Computed values

| Crystal | Symmetry | Functional | Result |
|---|---|---|---|
| NOTi$_{3}$ | Imm2, No. 44 | DFT (r2SCAN) | density 5.15 g/cm³; energy above competing phases 56 meV/atom; cohesive energy 6.28 eV/atom; states at Fermi level 0.68 per eV per atom |
| (10$\bar{1}$0) Ni3Sn-type InSc$_{3}$ surface | - | DFT (r2SCAN) | work function 3.9 eV |